Compound & Symmetry & Functional & Formation energy [eV atom⁻¹] & experiment \\
\hline
La3PuO4Cl4 & Pmm2, orthorhombic & r2SCAN meta-GGA & -3.41 & - \\
Li3PmTb2S6 & C2/m, monoclinic & r2SCAN meta-GGA & -2.10 & - \\
Fe2TiO5 (ferric titanate) & P1, triclinic & r2SCAN+U & -2.28 & Fe2TiO5 (pseudobrookite, Cmcm): formation enthalpy -1753.5 kJ/mol (298 K) \\
B2 quicklime & - & r2SCAN meta-GGA & -2.74 & CaO (lime, Fm-3m): formation enthalpy -635.09 kJ/mol (298 K, calorimetry) \\
Rh3Pt2B2 & C2/m, monoclinic & r2SCAN meta-GGA & -0.22 & - \\
Rb4TlY3O8 & R-3m & r2SCAN meta-GGA & -2.48 & - \\
Ba3NiO5 & I4/mcm, tetragonal & r2SCAN+U & -2.23 & - \\
Ag2TeSe2 & C2/m & r2SCAN+rVV10 & 0.00 & - \\
Cm(NO3)(SO4)·3H2O & P21/m & r2SCAN+rVV10 & -1.45 & - \\
C15H18ClNO & P-1, triclinic & r2SCAN+rVV10 & -0.08 & - \\
TeSe & I4/mmm, tetragonal & r2SCAN+rVV10 & 0.07 & - \\
K6GaBi3 & P21/m & r2SCAN+rVV10 & -0.49 & - \\
Cu2Cd3Cl8 & C2/m, monoclinic & r2SCAN+rVV10 & -1.17 & - \\
K5BiO5 & C2/c & r2SCAN meta-GGA & -1.42 & - \\
ZrIrAs & Imm2 & r2SCAN meta-GGA & -0.99 & - \\
Cs3BP2 & C2/c, monoclinic & r2SCAN+rVV10 & -0.59 & - \\
vacancy-ordered double perovskite potassium hexabromopalladate(IV) & - & r2SCAN+rVV10 & -1.11 & - \\
Ca2CoIrN2 & Pmmm, orthorhombic & r2SCAN meta-GGA & -0.73 & - \\
TiCo5 & Cmmm, orthorhombic & r2SCAN meta-GGA & -0.10 & - \\
MgAg3Sn & Cmcm & r2SCAN meta-GGA & -0.06 & - \\
La2Co2Ag & Cmmm & r2SCAN meta-GGA & -0.09 & - \\
NaNpMoO6 & P-31c & r2SCAN meta-GGA & -2.48 & - \\
AgVAsO6 & C2/c, monoclinic & r2SCAN meta-GGA & -1.45 & - \\
ZrNbSnC & P-3m1, trigonal & r2SCAN meta-GGA & -0.68 & - \\
Mg2Ir5CuB2 & P4/mbm, tetragonal & r2SCAN meta-GGA & -0.42 & - \\
ScZnSn2 & P4/mmm, tetragonal & r2SCAN meta-GGA & -0.29 & - \\
K2ScPuO4 & P2/m & r2SCAN meta-GGA & -2.83 & - \\
PbUV2O9 & P21/c & r2SCAN meta-GGA & -2.62 & - \\
NaLiIrF6 & P-31c & r2SCAN meta-GGA & -2.37 & - \\
MgTi2O4 & P1, triclinic & r2SCAN+U & -3.10 & - \\
Y3Co3Al4 & Pnma, orthorhombic & r2SCAN meta-GGA & -0.40 & - \\
CsYSnBr6 & P312 & r2SCAN+rVV10 & -1.68 & - \\